Calculated properties

crystal	space group	case	method	remark	result
amorphous In-Zn mixed oxide with a molar In-to-Zn ratio of 5:1	-	O atom (bonded to 3 In; 2.55 Å from the defect) at an O vacancy holding one H (charge +1; as H on metal; the missing O was bonded to 4 In; nearest metals In at 2.1 Å, In at 2.2 Å, In at 2.2 Å, In at 2.4 Å and In at 3.8 Å)	r2SCAN	such values missed their lab check; a learned potential made the glass; includes a lasting rearrangement of the glass	quadrupole coupling C_Q of ¹⁷O 5.60 MHz; field-gradient asymmetry η 0.62
B1 MgO	-	Ti–vacancy defect pair (Ti_Mg–Va_O), in its lowest form at each charge	r2SCAN	the supercell may bias an open shell's anisotropy; not checked against measurements	lowest principal value of the elastic dipole (positive if it expands the crystal) (charge 0) 3.5 eV; middle principal value of the elastic dipole (positive if it expands the crystal) (charge 0) 5.1 eV; highest principal value of the elastic dipole (positive if it expands the crystal) (charge 0) 5.1 eV
excess Rh atom dissolved in OSG (SiCOH) with 1 methyl : 3 Si	-	charge +1, Fermi level at mid-gap, mean over cells' lowest sites	r²SCAN+rVV10 on r²SCAN geometries	not checked against measurements; the glass is a bond-switching model	solution energy (against bulk Rh) 3.77 eV; solution energy (against a free Rh atom) -2.01 eV
bare Al(111) slab	-	surface Al atom (bonded to 8 Al, and to C of the adsorbate; level with the adsorbate-free surface's top heavy atom; one of 2 alike) beside the adsorbed product of the step Co(C5H5)(CO)* → Co(C5H5)* + CO* (earlier: CoCp(CO)2 dissociates at its bond to CO), coverage 0.91 per nm²	r²SCAN ΔSCF on r²SCAN+rVV10 geometries	its lab check passed, but had no case like this; the product may have lower forms	core-level Al 2p3/2 binding energy (from the Fermi level, calibrated to one measured line) 72.53 eV; core-level Al 2p3/2 binding-energy shift (relative to the substrate's own line) -0.12 eV; initial-state part of the Al 2p3/2 shift (relative to the substrate's own line) -0.12 eV; final-state (screening) part of the Al 2p3/2 shift (relative to the substrate's own line) 0.00 eV
fluorinated (-111)-oriented slab of monoclinic HfO2 with 18.3 × 10¹⁴ fluorine atoms per cm²	-	ligand transfer F* + Htfac → tfac* + HF (tfac = trifluoroacetylacetonate), which hands tfac to a top Hf atom (originally bonded to 5 F and 3 O), 1.31 nm² cell	r²SCAN+rVV10	this method missed its lab check on barriers; includes a rearrangement after desorption; the barrier may be largely the molecule's release from another site; the starting site has a lower form; the surface is metastable, as it has a lower form	overall barrier (largest rise from any state to a later one, desorption included) 1.64 eV
bulk crystalline La2O3	P-3m1	etch reaction 1/2 La2O3(s) + 3 HCl(g) + 2 NH3(g) → LaCl3(NH3)2(g) + 1.5 H2O(g)	r²SCAN+rVV10	-	overall reaction energy per atom removed -1.78 eV
TiN(111), with a full layer of NH in the places of the next N	-	F atom (bonded to Ti of the surface) of adsorbed atomic F, coverage 1.08 per nm²	r²SCAN ΔSCF on r²SCAN+rVV10 geometries	not checked against measurements; an idealized termination; a bond of the surface opens	initial-state part of the F 1s shift (relative to F bonded to H in gaseous HF, after adding the adsorbate-free surface's work function) -1.62 eV
a free-standing (011) film of 8 cation layers cut from polar orthorhombic (Pca21) Hf0.5Zr0.5O2	-	polar axis c, Hf and Zr in alternate planes, with 1 × (OH⁻ added on the positive face and H⁺ added on the negative face) per 37 Å² cell	r²SCAN+rVV10	not checked against measurements; the bare film is only metastable	energy change from the bare film (per pair of charges put on the faces, taking up H2O, negative if favorable) -2.992 eV
the reaction CH2C(CH)CH2* → CH2C(C)CH2* + H* on Al-terminated Ni2Al3(10-11)	-	-	rev-vdW-DF2	-	C-H distance in the transition state (breaking bond) 1.79 Å; magnitude of the transition state's imaginary frequency (rigid slab) 1188 cm-1; net Bader charge on the adsorbate in the transition state -2.92 e; zero-point correction to the forward barrier -0.17 eV
Si on Hf's site near the interface of Hf0.5Zr0.5O2/SiO2 on Si(001)	-	0.8 Å into the amorphous SiO2 from interface 2, the first interface of SiO2 with Hf0.5Zr0.5O2, at a site bonded to 5 O	HISS	one site in one model; shallow levels aren't counted; includes a wider rearrangement of the stack	stable charge across the gap of Si 0.00 e
rutile GeO2	P42/mnm, no. 136	W–vacancy defect pair (W_Ge–Va_Ge), in the lowest form on its migration path	HSE06	not checked against measurements	relaxation volume (charge -2, Fermi level at the valence band top) 11.5 Å³; relaxation volume (charge -2, Fermi level at the conduction band bottom) -5.4 Å³
MoOCl3(ads) → MoCl3(ads) + O(ads) on Si-terminated Mo5Si3(110)	-	-	rev-vdW-DF2	this method puts whole depositions too far uphill; a bond is so stretched that an adsorbate may be little more than its pieces	reaction energy (each species adsorbed separately) -1.18 eV